Calculated properties

Task: estimate the r2SCAN meta-GGA result for a NbSr₂N₃(001) slab (space group C2/c) (18.7 Å thick film).
Answer: electron affinity (EA) 1.85 eV

Task: estimate the HSE06 hybrid DFT result for the (110) surface of Mg2CdN2 (space group I4/mmm) (8.8 Å film).
Answer: electron affinity (EA) 3.32 eV

Q: What does HSEsol give for a (112̄0)-oriented slab of ordered Hg₀.₅Zn₀.₅S (thickness: approx. 8 Å, indexing: ordered cell)?
A: The electron affinity (EA) is 4.16 eV.

Task: estimate the HSE06 hybrid DFT result for a TiKPSe₅(001) slab (space group C2/m) (13.1 Å thick film).
Answer: electron affinity (EA) 4.24 eV

Task: estimate the HISS result for an ordered Cs₀.₅K₀.₅C(010) slab (space group Pnma) (11.7 Å thick film).
Answer: electron affinity (EA) 0.65 eV

Task: estimate the DFT-LDA result for a Cd₃SSe₂(101̄0) slab (space group P6₃mc) (11.0 Å thick film).
Answer: electron affinity (EA) 4.75 eV

Q: What does HSEsol give for the (010) surface of Sn3GeO8 (space group Immm) (9.9 Å film)?
A: The electron affinity (EA) is 6.41 eV.

Q: What does HSE06 hybrid DFT give for an AlGa₂ScO₆(001) slab (space group C2/c) (7.7 Å thick film)?
A: The electron affinity (EA) is 3.37 eV.

Task: estimate the r2SCAN meta-GGA result for a ZnBr₂(110) slab (space group I4̄2d) (10.2 Å thick film).
Answer: electron affinity (EA) 3.68 eV

Q: What does GGA-PBEsol give for an InAgS₂(100) slab (space group Pmn2₁) (4.1 Å thick film)?
A: The electron affinity (EA) is 4.02 eV.

Task: estimate the HSE06 hybrid DFT result for the (100) surface of YAuO (space group P4/nmm) (3.8 Å film).
Answer: electron affinity (EA) 3.18 eV

Q: What does r2SCAN meta-GGA give for the (11-20) surface of TlPtAsO6 (space group P312) (7.6 Å film)?
A: The electron affinity (EA) is 6.66 eV.

Q: What does HSE06 hybrid DFT give for a GaCuSr₂O₃S(100) slab (space group P4/nmm) (9.6 Å thick film)?
A: The electron affinity (EA) is 2.46 eV.

Q: What does HSE06 hybrid DFT give for the (11-20) surface of CsLaTe2 (space group R3m) (7.0 Å film)?
A: The electron affinity (EA) is 2.39 eV.

Q: What does HISS give for a GaSn₂CuO₄(100) slab (space group C2/m) (16.9 Å thick film)?
A: The electron affinity (EA) is 3.03 eV.

Q: What does GGA-PBEsol give for a MoGe₂O₆(001) slab (space group C2/c) (5.3 Å thick film)?
A: The electron affinity (EA) is 4.61 eV.

Q: What does HSE06 hybrid DFT give for the (100) surface of MgNiO3 (space group Pnma) (5.1 Å film) (remark: doubtful: this k-mesh is coarse for a metal)?
A: The electron affinity (EA) is 5.69 eV.

Q: What does r2SCAN+rVV10 give for a nanosheet of InSiTe₃?
A: The electron affinity (EA) is 4.37 eV.

Task: estimate the GGA-PBEsol result for the (0001) surface of MgZrO3 (space group R-3) (9.4 Å film).
Answer: electron affinity (EA) 1.42 eV

Q: What does r2SCAN meta-GGA give for a ZnCu₂Sr₂O₂Se₂(100) slab (space group I4/mmm) (4.0 Å thick film)?
A: The electron affinity (EA) is 2.69 eV.

Task: estimate the SCAN+rVV10 result for the (100) surface of Rb2KTcO4 (space group I-4) (12.7 Å film).
Answer: electron affinity (EA) 2.35 eV

Q: What does HSEsol give for a nanosheet of InSbS (space group C2/m) (4 monolayers)?
A: The electron affinity (EA) is 3.85 eV.

Q: What does r2SCAN meta-GGA give for an AuSbTe(110) slab (space group C2/c) (4.2 Å thick film)?
A: The electron affinity (EA) is 3.88 eV.

Task: estimate the r2SCAN meta-GGA result for a SnBr₂(101̄1) slab (space group P6₃/m) (8.1 Å thick film).
Answer: electron affinity (EA) 3.18 eV

Q: What does DFT-LDA give for a nanosheet of 6H-PbI₂ (2 monolayers)?
A: The electron affinity (EA) is 4.26 eV.

Task: estimate the HSE06 hybrid DFT result for a K₂S₂O₅(010) slab (space group P2₁/m) (9.2 Å thick film).
Answer: electron affinity (EA) 1.94 eV

Q: What does GGA-PBEsol give for a LuLaO₃(112̄0) slab (space group P3m1) (3.7 Å thick film)?
A: The electron affinity (EA) is 1.62 eV.

Task: estimate the r2SCAN+D4 result for the (100) surface of Mg2CdS2Se (space group Cmc21) (6.2 Å film).
Answer: electron affinity (EA) 3.09 eV

Task: estimate the r2SCAN+rVV10 result for a HgCd₄S₄Te(100) slab (space group Imm2) (6.4 Å thick film).
Answer: electron affinity (EA) 4.19 eV

Task: estimate the r2SCAN meta-GGA result for a GaCuSTe(010) slab (space group Cc) (12.0 Å thick film).
Answer: electron affinity (EA) 3.72 eV

Q: What does r2SCAN+D3(BJ) give for a RhAuO₂(101̄0) slab (space group P6₃/mmc) (10.6 Å thick film)?
A: The electron affinity (EA) is 4.84 eV.

Q: What does HSE03 give for a SnMn₂F₆(112̄0) slab (space group P3̄1m) (5.5 Å thick film)?
A: The electron affinity (EA) is 2.24 eV.